First-principles data

1. SbP3 (R3): PET-OMAD-S (machine-learned potential) mean atomic volume 21.3 Å3/atom
2. CdSbSe3 (R-3): mBEEF (remark: doubtful: it includes the strain energy of another functional's geometry) E_f -0.21 eV/atom
3. GeSi3Ta4 (C2/m): LDA N(E) within ~0.2 eV of EF 0.397 states/eV per atom
4. GaIrSr2 (R3m): GAM (remark: doubtful) Fermi velocity averaged over the Fermi surface 3.578 10⁵ m/s
5. TiVSi2 (Pmn21): r2SCAN D_calc 4.654 g/cm³, average nearest-neighbor distance ⟨dNN⟩ 2.437 Å, a-axis length 3.621 Å, b-axis lattice constant 6.259 Å, cell parameter along the c axis 4.880 Å, ⟨d⟩ from the V site to its 7 NNs 2.519 Å
6. KCaI2Br (Cmcm): vdW-DF-C09 E_f -2.20 eV/atom
7. BaTe3 (P-421m): PBEsol+SOC mean atomic volume 33.0 Å3/atom
8. BaCo2O6 (P-31m): PBEsol C13 66.88 GPa, C33 134.6 GPa, C44 35.84 GPa, highest Γ-point phonon frequency of the simulation cell 666.6 cm^-1, largest on-site spin moment 1.138 μ_B, νH 0.332